Simulation summary

We ran PBEsol on the Ruddlesden-Popper phase Ba₃Zr₂O₇ (cell relaxed at zero pressure) (remark: not checked against measurements) and found that its energy relative to 2 perovskite BaZrO3 + 1 rock-salt BaO is -202.8 meV per formula unit.